Calculated properties

NaMg<sub>5</sub>Ni<sub>2</sub>O<sub>8</sub> (Immm) was studied in r2SCAN+U (remark: the magnetic order is undecided), where its highest magnetic moment on any atom equals 1.70 μB, its magnetisation μ<sub>0M</sub> equals 0.23 T and its energy of the lowest non-ferromagnetic order relative to the ferromagnetic state equals 2 meV per magnetic atom.
Within r2SCAN, Ba<sub>2</sub>Fe<sub>2</sub>O<sub>5</sub> (dibarium ferrite) (Cmcm) is found to have a calculated density of 4.63 g/cc, an E<sub>hull</sub> (compound itself excluded from the hull) of 72 meV/atom and a cohesion energy of 5.34 eV atom⁻¹.